* Y₄BiAs₂Se (P2/m), Ta at the Y position (next to 3 As, 2 Bi and 1 Se), 1 in 16: DFT (r2SCAN) average DOS within approximately ±0.4 eV of the Fermi level 0.292 states/eV per atom